First-principles data

Cu in Fm-3m, (100) cleavage through a layer of substitutional Si on Cu sites, 3.92 Si atoms/nm² (1 per 4 primitive surface cells), charge-neutral supercell, cleaved between atomic layers 1.79 Å apart / PBEsol on rescaled r²SCAN geometries (remark: the same calculation in r2SCAN missed its lab check) / change in the relaxed work of separation per Si atom (its segregation energy from the crystal to the new surface, negative if it embrittles) -0.24 eV / relative change in the relaxed work of separation (from the pure crystal's) -4.2 %
TaN in P-6m2, (10-10) cleavage through a layer of substitutional Si on Ta sites, WC-type lattice, Si density 2.95 nm⁻² or 1 in 4 primitive plane cells, charge-neutral cell, cut between atomic layers 1.70 Å apart, exposing N on one side and Ta on the other / r2SCAN meta-GGA (remark: not checked against measurements; r2SCAN probably overstates the clean faces' magnetism; the clean faces are a reconstruction, which may need heat to form) / change in the relaxed work of separation per Si atom (its segregation energy from the crystal to the new surface, negative if it embrittles) -0.99 eV / relative change in the relaxed work of separation (from the pure crystal's) -11.3 % / relaxed work of separation (both faces together) 3.70 J/m²